Calculated properties

SG4 gives ZrWSe4 (P2/m) (remark: doubtful: it includes the strain energy of another functional's geometry) a formation energy of -0.77 eV per atom.

rev-vdW-DF2 gives SrRuFeO6 (P-31m) (remark: not the ground state; doubtful: it includes the strain energy of another functional's geometry) a formation energy of -1.67 eV per atom.

GGA-PBEsol gives Ru4FeAl3 (P4/mmm, No. 123) (under uniaxial strain of -1.5% in the [001] direction) a mean transverse strain of 0.491 %.

r²SCAN gives Ba3TaS6 (C2/m) a volume of 29.0 Å³ per atom.

HSE predicts that BaRhIrSn2 (I-4m2) (+2.4% biaxial strain in the (100) plane, other dimensions held) has a density of states within about 0.2 eV of the Fermi level of 0.264 states/eV per atom, an energy relative to the unstrained cell of 12.22 meV/atom and a mean in-plane stress, positive in tension of 3.274 GPa.

r²SCAN gives Ag2S (disilver sulfide) (Cmcm, No. 63) a calculated band gap of 1.55 eV. Experimentally, Ag2S (α, monoclinic) has a band gap of 1.0 eV (298 K, approximate value).

GGA-PBEsol gives Fe5Pt3 (I-4m2, No. 119) (6 GPa) a magnetic moment of 1.76 μB per atom.

HSE predicts that Cs2AgSnBr5Cl (I4mm) has a formation energy of -1.28 eV per atom.